r2SCAN meta-GGA gives orthorhombic HfNiRhPd (space group Pmmm) an unscreened free-electron (Drude) plasma energy of 4.19 eV, a lowest of the three principal unscreened plasma energies of 3.91 eV, a lowest plasmon frequency of 9.58 eV, a solar energy absorption of an opaque layer of 46 %, a visible light transmittance of a 10 nm film of 12 % and a width of the hyperbolic frequency range of 0.00 eV.

r2SCAN meta-GGA gives tetragonal CsOsRhP₂ (space group I4̄m2) an unscreened free-electron (Drude) plasma energy of 2.62 eV, a lowest of the three principal unscreened plasma energies of 0.76 eV, a lowest plasmon frequency of 0.80 eV, a width of the transparent region above the plasmon frequency of 0.00 eV, a solar energy absorption of an opaque layer of 63 % and a visible light transmittance of a 10 nm film of 33 %.

r2SCAN meta-GGA predicts that orthorhombic Mg₈RuIn₂ (space group Immm) has an unscreened free-electron (Drude) plasma energy of 4.59 eV, a lowest of the three principal unscreened plasma energies of 4.16 eV, a lowest plasmon frequency of 11.69 eV, a −ε′/ε″ (633 nm) of 0.16, a solar energy absorption of an opaque layer of 34 % and a visible light transmittance of a 10 nm film of 15 %.

r2SCAN meta-GGA predicts that monoclinic Ni₂Rh₂Zn (space group C2/m) has an unscreened free-electron (Drude) plasma energy of 4.15 eV, a lowest of the three principal unscreened plasma energies of 3.40 eV, a −ε′/ε″ (633 nm) of 0.47, a solar energy absorption of an opaque layer of 30 %, a visible light transmittance of a 10 nm film of 15 % and a width of the hyperbolic frequency range of 0.00 eV.

r2SCAN meta-GGA predicts that cubic Cu₂ZrIn (space group Fm3̄m) has an unscreened free-electron (Drude) plasma energy of 5.22 eV, a lowest plasmon frequency of 13.82 eV, an onset of interband transitions of 0.55 eV, a solar energy absorption of an opaque layer of 51 %, a visible light transmittance of a 10 nm film of 35 % and a ⟨ε2^inter⟩ (800–2500 nm) of 8.9.

r2SCAN meta-GGA gives tetragonal Mg₅Pd₄Zn₄ (space group I4/m) an unscreened free-electron (Drude) plasma energy of 5.91 eV, a lowest of the three principal unscreened plasma energies of 5.59 eV, a lowest plasmon frequency of 9.82 eV, a −ε′/ε″ (633 nm) of 1.5, a solar energy absorption of an opaque layer of 22 % and a visible light transmittance of a 10 nm film of 33 %.

r2SCAN meta-GGA gives orthorhombic PtGa₂Al₆ (space group Immm) an unscreened free-electron (Drude) plasma energy of 4.79 eV, a lowest of the three principal unscreened plasma energies of 4.15 eV, a lowest plasmon frequency of 15.58 eV, a solar energy absorption of an opaque layer of 42 %, a visible light transmittance of a 10 nm film of 12 % and a width of the hyperbolic frequency range of 0.00 eV.

r²SCAN+rVV10 gives Y5InSe4 (space group I4/m) an unscreened free-electron (Drude) plasma energy of 3.62 eV, a lowest of the three principal unscreened plasma energies of 3.42 eV, a solar energy absorption of an opaque layer of 55 %, a visible light transmittance of a 10 nm film of 44 % and a ⟨ε2^inter⟩ (800–2500 nm) of 15.

r2SCAN meta-GGA predicts that PtCu4Au2 (space group I4/mmm) has an unscreened free-electron (Drude) plasma energy of 5.75 eV, a lowest of the three principal unscreened plasma energies of 5.63 eV, a −ε′/ε″ (633 nm) of 0.63, a solar energy absorption of an opaque layer of 32 %, a visible light transmittance of a 10 nm film of 30 % and a width of the hyperbolic frequency range of 0.00 eV.

r2SCAN meta-GGA predicts that Sr2Zn4Ge3Si (space group P-4m2) has an unscreened free-electron (Drude) plasma energy of 4.94 eV, a lowest of the three principal unscreened plasma energies of 1.68 eV, a lowest plasmon frequency of 13.66 eV, a solar energy absorption of an opaque layer of 45 %, a visible light transmittance of a 10 nm film of 21 % and a width of the hyperbolic frequency range of 0.53 eV.

r2SCAN meta-GGA predicts that orthorhombic NbW (space group Cmmm) has an unscreened free-electron (Drude) plasma energy of 8.05 eV, a lowest plasmon frequency of 10.60 eV, a −ε′/ε″ (633 nm) of 0.16, a solar energy absorption of an opaque layer of 33 %, a visible light transmittance of a 10 nm film of 18 % and a width of the hyperbolic frequency range of 0.00 eV.

r2SCAN meta-GGA predicts that BaCa4Pd5 (space group P4/mmm) has an unscreened free-electron (Drude) plasma energy of 3.28 eV, a lowest plasmon frequency of 9.36 eV, a −ε′/ε″ (633 nm) of 0.98, a solar energy absorption of an opaque layer of 36 %, a visible light transmittance of a 10 nm film of 42 % and a width of the hyperbolic frequency range of 0.00 eV.

r2SCAN meta-GGA gives tetragonal Ba₂Pt₄Ga₃Bi (space group P4̄m2) an unscreened free-electron (Drude) plasma energy of 3.97 eV, a lowest of the three principal unscreened plasma energies of 2.04 eV, a lowest plasmon frequency of 11.76 eV, a −ε′/ε″ (633 nm) of 0.74, a solar energy absorption of an opaque layer of 37 % and a visible light transmittance of a 10 nm film of 32 %.

r2SCAN meta-GGA gives monoclinic Ru₂Rh (space group Cm) an unscreened free-electron (Drude) plasma energy of 7.06 eV, a lowest of the three principal unscreened plasma energies of 6.52 eV, a lowest plasmon frequency of 10.30 eV, a −ε′/ε″ (633 nm) of 0.17, a solar energy absorption of an opaque layer of 25 % and a visible light transmittance of a 10 nm film of 6 %.

r2SCAN meta-GGA predicts that tetragonal Co₂RuGa₄ (space group I4/mmm) has an unscreened free-electron (Drude) plasma energy of 3.85 eV, a lowest of the three principal unscreened plasma energies of 3.57 eV, a lowest plasmon frequency of 17.91 eV, a −ε′/ε″ (633 nm) of 0.41, a solar energy absorption of an opaque layer of 42 % and a visible light transmittance of a 10 nm film of 33 %.

r2SCAN meta-GGA predicts that orthorhombic MgAu₃Ga (space group Pmmn) has an unscreened free-electron (Drude) plasma energy of 6.71 eV, a lowest of the three principal unscreened plasma energies of 5.95 eV, a lowest plasmon frequency of 11.92 eV, a −ε′/ε″ (633 nm) of 0.66, a solar energy absorption of an opaque layer of 26 % and a visible light transmittance of a 10 nm film of 28 %.

r2SCAN meta-GGA predicts that monoclinic La₂Pd₂Al (space group C2/c) has an unscreened free-electron (Drude) plasma energy of 2.70 eV, a lowest of the three principal unscreened plasma energies of 2.57 eV, a lowest plasmon frequency of 11.68 eV, a −ε′/ε″ (633 nm) of 0.50, a solar energy absorption of an opaque layer of 40 % and a visible light transmittance of a 10 nm film of 32 %.

r2SCAN meta-GGA gives ScNbNi6 (space group Pmm2) an unscreened free-electron (Drude) plasma energy of 3.17 eV, a lowest of the three principal unscreened plasma energies of 2.99 eV, a lowest plasmon frequency of 9.72 eV, a solar energy absorption of an opaque layer of 39 %, a visible light transmittance of a 10 nm film of 16 % and a width of the hyperbolic frequency range of 0.00 eV.

r2SCAN meta-GGA predicts that cubic CuNiCo₄Se₈ (space group F4̄3m) has an unscreened free-electron (Drude) plasma energy of 2.70 eV, a lowest plasmon frequency of 20.80 eV, a solar energy absorption of an opaque layer of 51 %, a visible light transmittance of a 10 nm film of 27 % and a ⟨ε2^inter⟩ (800–2500 nm) of 21.

r2SCAN meta-GGA gives hexagonal Y₃Rh₂Sn₃ (space group P6̄2m) an unscreened free-electron (Drude) plasma energy of 4.10 eV, a lowest of the three principal unscreened plasma energies of 3.35 eV, a lowest plasmon frequency of 14.39 eV, a −ε′/ε″ (633 nm) of 0.15, a solar energy absorption of an opaque layer of 40 % and a visible light transmittance of a 10 nm film of 30 %.

r2SCAN meta-GGA predicts that Y4PdPt5 (space group C2/m) has an unscreened free-electron (Drude) plasma energy of 3.47 eV, a lowest of the three principal unscreened plasma energies of 3.09 eV, a lowest plasmon frequency of 10.86 eV, a solar energy absorption of an opaque layer of 44 %, a visible light transmittance of a 10 nm film of 26 % and a width of the hyperbolic frequency range of 0.00 eV.

r2SCAN meta-GGA gives orthorhombic La₂IrIn (space group Cmcm) an unscreened free-electron (Drude) plasma energy of 3.30 eV, a lowest of the three principal unscreened plasma energies of 2.08 eV, a lowest plasmon frequency of 12.00 eV, a −ε′/ε″ (633 nm) of 0.06, a solar energy absorption of an opaque layer of 46 % and a visible light transmittance of a 10 nm film of 38 %.

r2SCAN meta-GGA predicts that tetragonal La₂MgIr₃Al₄ (space group P4̄m2) has an unscreened free-electron (Drude) plasma energy of 3.73 eV, a lowest of the three principal unscreened plasma energies of 2.16 eV, a lowest plasmon frequency of 14.72 eV, a −ε′/ε″ (633 nm) of 0.13, a solar energy absorption of an opaque layer of 39 % and a visible light transmittance of a 10 nm film of 27 %.

r²SCAN+rVV10 predicts that MgBi2 (space group C2/m) has an unscreened free-electron (Drude) plasma energy of 5.34 eV, a lowest of the three principal unscreened plasma energies of 2.88 eV, a lowest plasmon frequency of 13.64 eV, a −ε′/ε″ (633 nm) of 0.34, a solar energy absorption of an opaque layer of 36 % and a visible light transmittance of a 10 nm film of 24 %.

r2SCAN meta-GGA predicts that Ni4CoFeS8 (space group F-43m) has an unscreened free-electron (Drude) plasma energy of 2.33 eV, a lowest plasmon frequency of 21.45 eV, a solar energy absorption of an opaque layer of 53 %, a visible light transmittance of a 10 nm film of 27 % and a ⟨ε2^inter⟩ (800–2500 nm) of 19.

r2SCAN meta-GGA predicts that tetragonal LaFeSiN (space group P4/nmm) has an unscreened free-electron (Drude) plasma energy of 2.88 eV, a lowest of the three principal unscreened plasma energies of 2.51 eV, a lowest plasmon frequency of 14.55 eV, a solar energy absorption of an opaque layer of 60 %, a visible light transmittance of a 10 nm film of 37 % and a width of the hyperbolic frequency range of 0.00 eV.

r²SCAN+rVV10 predicts that monoclinic Pd₂IrSe₆ (space group C2/m) has an unscreened free-electron (Drude) plasma energy of 3.54 eV, a lowest of the three principal unscreened plasma energies of 2.79 eV, a lowest plasmon frequency of 21.24 eV, a −ε′/ε″ (633 nm) of 0.20, a solar energy absorption of an opaque layer of 41 % and a visible light transmittance of a 10 nm film of 24 %.

r2SCAN meta-GGA predicts that orthorhombic Ru₅AuGa₆ (space group Immm) has an unscreened free-electron (Drude) plasma energy of 4.42 eV, a lowest of the three principal unscreened plasma energies of 3.36 eV, a lowest plasmon frequency of 19.10 eV, a solar energy absorption of an opaque layer of 47 %, a visible light transmittance of a 10 nm film of 29 % and a width of the hyperbolic frequency range of 0.00 eV.

r2SCAN meta-GGA predicts that tetragonal Ti₃Fe₂In (space group P4/mmm) has an unscreened free-electron (Drude) plasma energy of 3.83 eV, a lowest of the three principal unscreened plasma energies of 3.09 eV, a lowest plasmon frequency of 14.26 eV, a solar energy absorption of an opaque layer of 45 %, a visible light transmittance of a 10 nm film of 22 % and a width of the hyperbolic frequency range of 0.00 eV.

r2SCAN meta-GGA gives Ca2RhCu3Ge4 (space group P-4m2) an unscreened free-electron (Drude) plasma energy of 5.27 eV, a lowest of the three principal unscreened plasma energies of 3.22 eV, a lowest plasmon frequency of 14.69 eV, a −ε′/ε″ (633 nm) of 0.98, a solar energy absorption of an opaque layer of 33 % and a visible light transmittance of a 10 nm film of 40 %.

r2SCAN meta-GGA gives trigonal MgPdInSn (space group P3m1) an unscreened free-electron (Drude) plasma energy of 5.68 eV, a lowest of the three principal unscreened plasma energies of 5.07 eV, a lowest plasmon frequency of 12.63 eV, a −ε′/ε″ (633 nm) of 0.33, a solar energy absorption of an opaque layer of 35 % and a visible light transmittance of a 10 nm film of 16 %.

r2SCAN meta-GGA gives tetragonal SrPd₂GaAl (space group P4/nmm) an unscreened free-electron (Drude) plasma energy of 4.87 eV, a lowest of the three principal unscreened plasma energies of 3.99 eV, a lowest plasmon frequency of 11.74 eV, a −ε′/ε″ (633 nm) of 1.3, a solar energy absorption of an opaque layer of 27 % and a visible light transmittance of a 10 nm film of 42 %.